Simulation summary

Within r2SCAN meta-GGA, Bi2 Ca5 O2 (P4/mmm) is found to have a harmonic average of the effective mass of holes over crystal directions of 0.222 m_0, a modulus of rigidity (Hill average) of 35.57 GPa, a VRH-averaged elastic modulus E of 87.89 GPa, a C11 of 91.82 GPa, a C12 of 53.84 GPa and a C13 of 24.82 GPa.
Li1 P1 Sr1 (Pnma) was studied in WC, where its harmonic average of the effective mass of holes over crystal directions equals 0.367 m_0.
Mg3 S1 Se2 (Cc) was studied in DFT (PBEsol) (remark: doubtful), where its harmonic average of the effective mass of holes over crystal directions equals 0.570 m_0.
Bi1 F6 In1 (R-3) was studied in r2SCAN meta-GGA, where its harmonic average of the effective mass of holes over crystal directions equals 1.245 m_0.
Within r2SCAN meta-GGA, Br1 I3 K2 Te1 (Fmm2) is found to have a harmonic average of the effective mass of holes over crystal directions of 2.604 m_0, a modulus of rigidity (Hill average) of 4.81 GPa, a VRH-averaged elastic modulus E of 12.43 GPa, an enthalpy of mixing ΔH_mix from the I4/mmm end members K₂TeI₄ and K₂TeBr₄ of 5.260 meV per atom, a ν (Hill average) of 0.291 and an aggregate compressional wave velocity V_P of 2.101 km s⁻¹.
Mg2CdZn5O8 (Pm) was studied in DFT (PBEsol), where its harmonic average of the effective mass of holes over crystal directions equals 0.534 m_0 and its enthalpy of mixing ΔH_mix from the Pm end members Mg₃Zn₅O₈ and Cd₃Zn₅O₈ equals 1.148 meV per atom.
Hg2 Se1 Te2 Zn1 (C2) was studied in HSE06 hybrid DFT, where its harmonic average of the effective mass of holes over crystal directions equals 0.672 m_0.
Within DFT (PBEsol), ordered LiCu₃Zr₀.₅Ti₀.₅Te₄ (F-43m) is found to have a harmonic average of the effective mass of holes over crystal directions of 0.419 m_0, a frequency of the highest optical mode at Γ in the computed cell of 374.9 cm^-1, a median optical excitation energy of 3.519 eV and an enthalpy of mixing ΔH_mix from the P-43m end members LiCu₃TiTe₄ and LiCu₃ZrTe₄ of 0.989 meV per atom.
Bi1 F1 O2 Pb1 (P2₁/m) was studied in HISS (remark: doubtful), where its harmonic average of the effective mass of holes over crystal directions equals 1.699 m_0.
Within r2SCAN meta-GGA, InAl4As4Sb (Cm) is found to have a harmonic average of the effective mass of holes over crystal directions of 0.265 m_0.
ordered Zn₀.₂₅Mg₀.₇₅S (Fmm2) was studied in DFT (PBEsol), where its harmonic average of the effective mass of holes over crystal directions equals 0.584 m_0.
ordered Mg₀.₈Zn₀.₂S₀.₆Se₀.₄ (Cm) was studied in DFT-LDA (remark: doubtful), where its harmonic average of the effective mass of holes over crystal directions equals 0.526 m_0.
Ba5 Bi2 O2 (C2/m) was studied in DFT (PBEsol), where its harmonic average of the effective mass of holes over crystal directions equals 0.978 m_0, its modulus of rigidity (Hill average) equals 12.39 GPa, its VRH-averaged elastic modulus E equals 32.50 GPa, its ν (Hill average) equals 0.311 and its aggregate compressional wave velocity V_P equals 2.686 km s⁻¹.
PbSnSSe (R-3m) was studied in HISS (remark: doubtful), where its harmonic average of the effective mass of holes over crystal directions equals 0.087 m_0.
Ag1 Au1 K2 Te4 Zr1 (C222) was studied in DFT (PBEsol), where its harmonic average of the effective mass of holes over crystal directions equals 0.608 m_0, its modulus of rigidity (Hill average) equals 9.68 GPa, its VRH-averaged elastic modulus E equals 25.68 GPa, its frequency of the highest optical mode at Γ in the computed cell equals 230.1 cm^-1, its enthalpy of mixing ΔH_mix from the C222 end members K₂Ag₂ZrTe₄ and K₂Au₂ZrTe₄ equals 0.700 meV per atom and its ν (Hill average) equals 0.327.
Cl3 Rb1 Sn1 (P2₁/m) was studied in vdW-DF3-opt2 (remark: doubtful), where its harmonic average of the effective mass of holes over crystal directions equals 1.003 m_0.
Ca1 Cd1 Mg2 Se3 Te1 (Immm) was studied in HSE06 hybrid DFT, where its harmonic average of the effective mass of holes over crystal directions equals 0.488 m_0.
ordered SiSbTe₁.₅S₁.₅ (P1) was studied in r2SCAN+D3(BJ), where its harmonic average of the effective mass of holes over crystal directions equals 0.824 m_0, its median optical excitation energy equals 3.209 eV and its enthalpy of mixing ΔH_mix from the R-3 end members SiSbTe₃ and SiSbS₃ equals 20.73 meV per atom.
Br2 Cl4 Rb2 Zr1 (I4/m) was studied in DFT (PBEsol) (remark: doubtful), where its harmonic average of the effective mass of holes over crystal directions equals 1.871 m_0.
Ag2 Sr1 Te2 (I4/mmm) was studied in DFT-LDA, where its harmonic average of the effective mass of holes over crystal directions equals 0.368 m_0, its modulus of rigidity (Hill average) equals 18.67 GPa, its VRH-averaged elastic modulus E equals 50.49 GPa, its C11 equals 94.07 GPa and its C12 equals 30.52 GPa.
A sheet of Bi2 I2 S1 Te1 (Pm) (1 layer) was studied in r2SCAN+D3(BJ), where its harmonic average of the effective mass of holes over crystal directions equals 0.714 m_0.
Within PBEsol+D3(BJ), a sheet of Ga1 In1 Se3 (C2/m) (2 layers) (remark: doubtful) is found to have a harmonic average of the effective mass of holes over crystal directions of 2.021 m_0.
Within mBEEF, Br1 Cl3 Cs2 Sn1 (I4mm) is found to have a harmonic average of the effective mass of holes over crystal directions of 0.252 m_0.
Cs1 K5 S6 (Amm2) was studied in TPSS (remark: doubtful), where its harmonic average of the effective mass of holes over crystal directions equals 2.884 m_0.
Fe1 K1 O4 Rb1 Tl1 (I-4) was studied in r2SCAN meta-GGA (remark: not the ground state), where its harmonic average of the effective mass of holes over crystal directions equals 0.728 m_0, its C11 equals 103.5 GPa, its C12 equals 35.81 GPa, its C13 equals 42.51 GPa, its C33 equals 41.79 GPa and its C44 equals 21.58 GPa.
Within SCAN+rVV10, Sr2ScBiO6 (R-3) (remark: doubtful) is found to have a harmonic average of the effective mass of holes over crystal directions of 3.025 m_0.
Al2 Ga3 In1 S1 Se5 (Cm) was studied in rev-vdW-DF2, where its harmonic average of the effective mass of holes over crystal directions equals 0.280 m_0 and its enthalpy of mixing ΔH_mix from the Cm end members InGa₅Se₅S and InAl₅Se₅S equals -7.718 meV per atom.
Hf1 S4 Sn1 (C2/c) was studied in HLE17, where its harmonic average of the effective mass of holes over crystal directions equals 1.248 m_0.
A sheet of I2 La2 Sn1 (P-3m1) (2 layers) was studied in rVV10 (remark: doubtful: the gap is so narrow that the bands may be inverted), where its harmonic average of the effective mass of holes over crystal directions equals 0.524 m_0.
Within DFT (PBEsol), As1 H2 K2 P1 (P1) (remark: doubtful) is found to have a harmonic average of the effective mass of holes over crystal directions of 1.997 m_0.
Within r2SCAN meta-GGA, Mg1 Se4 Te2 Zn5 (P31m) is found to have a harmonic average of the effective mass of holes over crystal directions of 0.326 m_0.
Within DFT (PBEsol), Ba1 Hf1 O8 P2 (C2/m) (remark: doubtful) is found to have a harmonic average of the effective mass of holes over crystal directions of 2.327 m_0.